First-principles data

Crystal	Space group	Theory	Result
YIn2N3	#31	r2SCAN	volume 15.3 Å³/atom
strontium chromite (SrCrO3)	#20	r2SCAN+U	calculated band gap 0.79 eV
Be2CON2	#62	r2SCAN+rVV10	net magnetic moment 0.00 μB/atom
Cr2Mn2Fe2Si5	#72	PBEsol	shear modulus 110 GPa; Young's modulus 282 GPa